Simulation summary

Within harmonic transition-state theory on rev-vdW-DF2, cleavage of chlorine from surface-bound SiHCl, with SiH and Cl both staying adsorbed, on Mo5Si3(110) terminated by silicon (remark: this method missed its lab check on barriers) is found to have a log10 k_fwd (s⁻¹) at 200 °C of 4.4, a log10 k_fwd (s⁻¹) at 300 °C of 5.8, a log10 k_fwd (s⁻¹) at 400 °C of 6.8 and a 300 °C reverse rate constant per site at unit coverages, log10(k/s⁻¹) of 2.9. Within harmonic transition-state theory on r2SCAN+rVV10//rev-vdW-DF2, the reaction AlH(Me-amd)* → Al(Me-amd)* + H* on Al/Sc-terminated Al3Sc(111) (Me-amd: N,N'-dimethylacetamidinate) (remark: the same calculation in rev-vdW-DF2 missed its lab check on barriers) is found to have a log10 k_fwd (s⁻¹) at 200 °C of 7.5, a log10 k_fwd (s⁻¹) at 300 °C of 8.6, a log10 k_fwd (s⁻¹) at 400 °C of 9.3 and a 300 °C reverse rate constant per site at unit coverages, log10(k/s⁻¹) of 9.4. the reaction Ru(EtCp)(dmpd)* → Ru(CH3C(CH)CHC(CH2)CH3)(EtCp)* + H* on Ru(0001) (dmpd: 2,4-dimethylpentadienyl) was studied in harmonic transition-state theory on rev-vdW-DF2 (remark: this method missed its lab check on barriers; an adsorbed state has a lower form, perhaps behind a barrier), where its log10 k_fwd (s⁻¹) at 200 °C equals 10.8, its log10 k_fwd (s⁻¹) at 300 °C equals 11.2 and its log10 k_fwd (s⁻¹) at 400 °C equals 11.5. Within harmonic transition-state theory on RPBE//rev-vdW-DF2, Mo(NH)F6* → Mo(NH)F5* + F* on the Mo/N-terminated β-Mo2N(001) surface is found to have a log10 k_fwd (s⁻¹) at 200 °C of 12.1, a log10 k_fwd (s⁻¹) at 300 °C of 12.2, a log10 k_fwd (s⁻¹) at 400 °C of 12.3 and a 300 °C reverse rate constant per site at unit coverages, log10(k/s⁻¹) of 0.2.